DFT results

orthorhombic Ge3Si3C4 (Imm2, no. 44), [010]–[100] shear strain: +2.25% | PBEsol | density of states within about 0.2 eV of the Fermi level: 0.136 states/eV per atom | energy relative to the unstrained cell: 1.364 meV/atom | shear stress: 1.527 GPa
CrAs (I41md) | PBEsol+SOC | density of states within about 0.2 eV of the Fermi level: 1.014 states/eV per atom | largest spin moment on one atom: 2.892 μB | largest orbital moment on one atom, in size: 0.011 μB; vs expt.: CrAs (MnP type, Pnma): ordered moment = 1.67 μB (for Cr, double helix)
rhombohedral Sc2CoO (R-3m, no. 166), -2% uniaxial deformation along [0001] | LDA | density of states within about 0.2 eV of the Fermi level: 0.678 states/eV per atom | mean Fermi velocity: 3.205 10⁵ m/s
BaSb4 (P21/c), on the lattice of CaSb4 | PBEsol | density of states within about 0.2 eV of the Fermi level: 0.335 states/eV per atom